Compound, Symmetry, Theory, Bulk elastic modulus [GPa]
chromium gallium boride Cr4GaB4, "Immm, No. 71", DFT-r2SCAN, 230
cadmium aluminum lead arsenide CdAl3PbAs5, "P1, No. 1", DFT-r2SCAN, 64
calcium scandium sulfide CaScS2, "R-3m, No. 166", DFT-r2SCAN, 82
platinum silicide Pt5Si3, "Pbam, No. 55", DFT-r2SCAN, 190
Y4HfN5, C2/m, DFT-r2SCAN, 187
Ca4Cd2As2Se3, "P-3m1, No. 164", r2SCAN+rVV10, 55
Sc-Rh-Pb compound Sc6Rh8Pb3, "P3m1, No. 156", DFT-r2SCAN, 143
Cd2GeSiAs4, "I-4, No. 82", r2SCAN+rVV10, 67
rubidium chromium selenide Rb4CrSe4, "P42/nmc, No. 137", r2SCAN+rVV10, 20
Zr-Ta-Os compound ZrTaOs2, "Fm-3m, No. 225", r2SCAN+rVV10, 265
BaMgBeAl2N4, "I4/m, No. 87", DFT-r2SCAN, 146
Mn3In3TiSbO12, "P213, No. 198", r2SCAN+U, 153
ZrNi, Pnma, DFT-r2SCAN, 145
Ba-Y-Pt compound BaYPt4, "F-43m, No. 216", DFT-r2SCAN, 142
HgCd5Te2Se4, "C2, No. 5", r2SCAN+rVV10, 49
Zn9Se8Cl2, "Pm, No. 6", r2SCAN+rVV10, 47